Simulation summary

According to r2SCAN, TaMo₂B₂ (P4/mbm) has a principal EFG component Vzz at the Ta site of -7.32 ×10²¹ V/m², an asymmetry parameter η of the Ta EFG tensor of 0.00, an abs(CQ) for Ta of 561 MHz, a highest-frequency Ta NQR line of 120 MHz, a principal EFG component Vzz at the Mo site of -3.16 ×10²¹ V/m² and an asymmetry parameter η of the Mo EFG tensor of 0.07. According to r2SCAN, Zr₃Cu (P4/mmm) has a principal EFG component Vzz at the Cu site of -2.83 ×10²¹ V/m², an asymmetry parameter η of the Cu EFG tensor of 0.00, an abs(CQ) for Cu of 15.0 MHz and a highest-frequency Cu NQR line of 7.52 MHz. According to r2SCAN, LaCrFe₁₁ (Imm2) has a principal EFG component Vzz at the La site of 7.80 ×10²¹ V/m², an asymmetry parameter η of the La EFG tensor of 0.24, an abs(CQ) for La of 38.9 MHz, a highest-frequency La NQR line of 8.28 MHz, a principal EFG component Vzz at the Cr site of -2.85 ×10²¹ V/m² and an asymmetry parameter η of the Cr EFG tensor of 0.76. According to r2SCAN+rVV10, C11H21NO7 (P21) has a principal EFG component Vzz at the N site of -7.21 ×10²¹ V/m², an asymmetry parameter η of the N EFG tensor of 0.40, an abs(CQ) for N of 3.56 MHz and a highest-frequency N NQR line of 3.03 MHz. According to r2SCAN, GaV₄N₂S (P-6m2) has a principal EFG component Vzz at the Ga site of -15.9 ×10²¹ V/m², an asymmetry parameter η of the Ga EFG tensor of 0.00, an abs(CQ) for Ga of 65.7 MHz, a highest-frequency Ga NQR line of 32.9 MHz, a principal EFG component Vzz at the N site of 0.09 ×10²¹ V/m² and an asymmetry parameter η of the N EFG tensor of 0.00. At the r2SCAN level, Sc₃Mn₇B₂ (R-3m) shows a principal EFG component Vzz at the B site of -0.55 ×10²¹ V/m², an asymmetry parameter η of the B EFG tensor of 0.65, an abs(CQ) for B of 0.543 MHz and a highest-frequency B NQR line of 0.290 MHz. According to r2SCAN+U, spinel cobalt rhodite has a principal EFG component Vzz at the Co site of 0.00 ×10²¹ V/m², a principal EFG component Vzz at the Rh site of -2.32 ×10²¹ V/m², an asymmetry parameter η of the Rh EFG tensor of 0.00, a principal EFG component Vzz at the O site of 0.097 ×10²¹ V/m², an asymmetry parameter η of the O EFG tensor of 0.00 and an abs(CQ) for O of 0.060 MHz. At the r2SCAN level, Li₄AgAl (Immm) shows a principal EFG component Vzz at the Al site of 1.20 ×10²¹ V/m², an asymmetry parameter η of the Al EFG tensor of 0.73, an abs(CQ) for Al of 4.24 MHz and a highest-frequency Al NQR line of 1.17 MHz. At the r2SCAN+U level, Na₃GaCr₂O₆ (C2/m) shows a principal EFG component Vzz at the Ga site of 2.25 ×10²¹ V/m², an asymmetry parameter η of the Ga EFG tensor of 0.00, an abs(CQ) for Ga of 9.30 MHz, a highest-frequency Ga NQR line of 4.65 MHz, a principal EFG component Vzz at the Cr site of 0.76 ×10²¹ V/m² and an asymmetry parameter η of the Cr EFG tensor of 0.00. At the r2SCAN+rVV10 level, Y₃SnSe₂ (C2/c) shows a principal EFG component Vzz at the Sn site of -1.15 ×10²¹ V/m² and an asymmetry parameter η of the Sn EFG tensor of 0.48. At the r2SCAN level, Mn₄Ni₁₅Si (P4/mmm) shows a principal EFG component Vzz at the Si site of -0.13 ×10²¹ V/m² and an asymmetry parameter η of the Si EFG tensor of 0.00. At the r2SCAN level, Ta₆MnGa₂ (P-62m) shows a principal EFG component Vzz at the Mn site of 7.38 ×10²¹ V/m², an asymmetry parameter η of the Mn EFG tensor of 0.00, an abs(CQ) for Mn of 58.9 MHz, a highest-frequency Mn NQR line of 17.7 MHz, a principal EFG component Vzz at the Ga site of 6.92 ×10²¹ V/m² and an asymmetry parameter η of the Ga EFG tensor of 0.00.